Within r2SCAN meta-GGA, AlZr₅Si₂N (space group C2/c) is found to have a ρ of 5.85 g/cm³, an energy relative to competing phases of 41 meV/atom, an E_coh of 6.17 eV atom⁻¹ and a total DOS at the Fermi energy of 0.40 per eV per atom.
Within r2SCAN meta-GGA, Zr₇Li₂S₉ (space group P3̄1m) is found to have a ρ of 4.90 g/cm³, an energy relative to competing phases of 139 meV/atom, an E_coh of 5.53 eV atom⁻¹ and a total DOS at the Fermi energy of 0.31 per eV per atom.
Be5Te4S (space group I-4) was studied in r2SCAN+rVV10, where its ρ equals 4.74 g/cm³, its energy relative to competing phases equals 39 meV/atom and its E_coh equals 3.83 eV atom⁻¹.
Within r2SCAN+rVV10, W₄SiTe₈ (space group F4̄3m) is found to have a ρ of 9.26 g/cm³, an energy relative to competing phases of 118 meV/atom, an E_coh of 4.51 eV atom⁻¹ and a total DOS at the Fermi energy of 0.22 per eV per atom.
Within r2SCAN+rVV10, TaHgSeS (space group Pc) is found to have a ρ of 8.98 g/cm³, an energy relative to competing phases of 10 meV/atom, an E_coh of 4.52 eV atom⁻¹ and a total DOS at the Fermi energy of 0.26 per eV per atom.
Within r2SCAN+rVV10, Cu₂BaAs₄ (space group I4/mmm) is found to have a ρ of 6.01 g/cm³, an energy relative to competing phases of 77 meV/atom, an E_coh of 3.64 eV atom⁻¹ and a total DOS at the Fermi energy of 0.26 per eV per atom.
Within r2SCAN meta-GGA, Sr2HfGeO6 (space group I4/m) is found to have a ρ of 7.06 g/cm³, an energy relative to competing phases of 7 meV/atom and an E_coh of 6.17 eV atom⁻¹.
Within r2SCAN meta-GGA, VCr2MnAl (space group R3m) is found to have a ρ of 5.95 g/cm³, an energy relative to competing phases of 1 meV/atom and an E_coh of 3.92 eV atom⁻¹.